Computed values

amorphous In-Zn oxide (In:Zn = 2:1), O atom (bonded to 2 In and 2 Zn; 2.88 Å from the defect) at an O vacancy holding one H (charge -1; as H on metal; the missing O was bonded to 3 In; nearest metals In at 1.8 Å, In at 2.0 Å, In at 3.0 Å, In at 3.5 Å and Zn at 3.5 Å) | r2SCAN (remark: not checked against measurements; a learned potential made the glass; it may ionize in a larger cell; metals trap two of the electrons, and in HSE06 such forms are almost never as stable as charge +1; includes a lasting rearrangement of the glass; without the cell's charged background, about 0.2 eV higher per unit of positive charge; with the core hole its sign may differ) | initial-state O 1s binding-energy shift (relative to its element's mean in the defect-free film): -0.14 eV | initial-state O 1s binding-energy shift (relative to the same atom without the defect): -0.30 eV
one adsorbed Bi atom on the bare (110) surface of GaAs | transition-state theory on HSE06//r²SCAN+rVV10 with r²SCAN+rVV10's prefactor (remark: the same calculation in r2SCAN+rVV10 missed its lab check on barriers) | rate per path of hopping in the second easiest direction (25 °C): 4.2e-08 s⁻¹ | rate per path of hopping in the second easiest direction (100 °C): 0.00040 s⁻¹ | rate per path of hopping in the second easiest direction (250 °C): 13 s⁻¹ | rate per path of hopping in the second easiest direction (400 °C): 4400 s⁻¹
amorphous indium-gallium oxide (1:5 In:Ga), In atom (with a share of the trapped electrons; neighbours O at 2.14, 2.20 and 2.22 Å; nearest metal Ga at 2.70 Å; 2.21 Å from the defect) at an O vacancy holding one H (charge -1; as H on metal; the missing O was bonded to 1 In and 2 Ga; nearest metals Ga at 1.6 Å, Ga at 2.0 Å, In at 2.2 Å, Ga at 3.3 Å and Ga at 3.3 Å) | LAK ΔSCF on r²SCAN geometries (remark: not checked against measurements; a learned potential made the glass; metals trap two of the electrons, and in HSE06 such forms are almost never as stable as charge +1; without the cell's charged background, about 0.2 eV higher per unit of positive charge) | core-level In 3d binding-energy shift (relative to its element's mean in the defect-free film): -0.39 eV
transition state for diffusion of H into the N-terminated ε-TaN(10-11) surface, 9.5 hydrogen adatoms per square nanometer (8 per cell), all left on the surface but the most weakly bound, which is between its best surface site and its best buried site no deeper than 2.15 Å | rev-vdW-DF2 (remark: the highest saddle may be that of a move along the surface; the saddle leads to a state with another adatom moved) | largest displacement of a host atom (in the cell, from all its H atoms together): 0.13 Å | strain energy of the host lattice (in the cell, from all its H atoms together): 0.76 eV
amorphous Al2O3 on amorphous SiO2, O atom (bonded to 2 Si at 1.61 to 1.62 Å with an angle of 150°; 2.3 Å from the defect's centre; 6.5 Å into the amorphous SiO2 from the other interface) at an O vacancy (charge +1; spin moment 1 μB; 5.9 Å into the amorphous SiO2 from the interface) in a stack | HSE06 ΔSCF (remark: atoms' shifts narrowly missed their lab check; one small model of the interface; the mean of any spin-split line) | core-level O 1s binding-energy shift (relative to the same atom without the defect): 0.72 eV
C-type Sc$_{2}$O$_{3}$, aluminum-zirconium pair ($\mathrm{Al_{Sc}}$–$\mathrm{Zr_{Sc}}$), charge state -1, on the Sc site with 6 O neighbors at 2.12 Å and the Sc site with 6 O neighbors at 2.08–2.16 Å | r2SCAN | Bader charge of O (one atom 3.2 Å from the defect's centre): -1.39 e | Bader charge of Sc (one atom 3.2 Å from the defect's centre): 1.91 e | Bader charge of O (mean over 2 atoms 3.3 Å from the defect's centre): -1.46 e | Bader charge of O (one atom 3.7 Å from the defect's centre): -1.39 e | Bader charge of Sc (one atom 3.9 Å from the defect's centre): 1.99 e | Bader charge of Sc (mean over 2 atoms 4.2 Å from the defect's centre): 2.06 e
(211) twin boundary in θ-CuAl$_{2}$ with Ru at the Al site, 2.71 solutes per nm² of boundary | PBEsol + Landauer transport (remark: the same calculation in r2SCAN missed its lab check on pure metals' clean boundaries; may include another fault beside the boundary; may not be converged) | specific resistance added to the clean boundary's: 0.464 fΩ m² | specific resistance: 1.33 fΩ m² | mean electron reflection probability: 56.8 % | Landauer conductance per area: 0.4268 ×10¹⁵ S/m²
the aqueous cleavage of the Si-O bond of Si(OH)3-OSO2OH (a cluster model of SiO2 in sulfuric acid) by OH⁻ with N(CH3)4⁺, 3 further explicit waters, etchant at 1 mol/L, its parts already together, associative path | PBE0-D3(BJ)/SMD//B3LYP-D4 (remark: this method missed its lab check) | Gibbs energy of the reactant complex relative to the separated reactants (25 °C): -142.9 kJ/mol | Gibbs energy of the first transition state relative to the separated reactants (Si-O forms, 25 °C): -97.6 kJ/mol | Gibbs energy of the intermediate relative to the separated reactants (adduct, 25 °C): -111.4 kJ/mol | Gibbs energy of the product complex relative to the separated reactants (25 °C): -153.7 kJ/mol